Formula; Symmetry; System; Method; Remark; Density of states within about 0.2 eV of the Fermi energy [states/eV per atom]
trigonal CrTi2MoN4; P3m1, No. 156; (11-20) facet, 7.0 Å film; GGA-PBEsol; doubtful: the average over energy may be far from the value at the Fermi level itself, and can even change the other way; 0.620